First-principles data

Q: What does PET-OMat-S (machine-learned potential) give for Hf3ZrCN3 [I4mm, tetragonal]?
A: The formation energy is -1.65 eV per atom.